| crystal | space group | method | remark | result |
|---|---|---|---|---|
| C₁₄H₈S₂ | P2₁/c, no. 14 | HLE17 | doubtful | electron effective mass 2.95 m_e |
| ScMnGe | Pnma, no. 62 | AM05 | not the ground state | magnetic moment per atom 0.7 μ_B/atom |
| SnSeO5 | C2/c | DSH | - | theoretical minimum vertical band gap 5.391 eV; median energy of optical transitions 12.89 eV |
| Zr₃NbCN₃ | P4/mmm, no. 123 | PBEsol | - | elastic stiffness c33 645.1 GPa; elastic stiffness c44 145.0 GPa; ν (Hill average) 0.237; polycrystalline longitudinal sound velocity 8.284 km/s; transverse elastic wave velocity in the polycrystal 4.866 km/s; θ_D^el 708.5 K |